Computed values

Within r2SCAN shifted to the HSE06 gap, orthorhombic RbBiS4C4N4 (No. 18) is found to have a photon energy at which the direct absorption coefficient reaches 1 μm⁻¹ of 3.66 eV, a computed offset of the absorption onset above the band gap of 0.06 eV, a photon energy at which the direct absorption coefficient reaches 10 μm⁻¹ of 3.77 eV, a direct absorption coefficient at 589 nm of 0.00 per μm and a theoretical maximum power conversion efficiency of a 0.5 μm thick solar cell from direct absorption of 0.7 %. tetragonal YbEuH2I2 (No. 99) was studied in r2SCAN+U, where its average spin moment per Eu atom including induced moments equals 6.98 μB.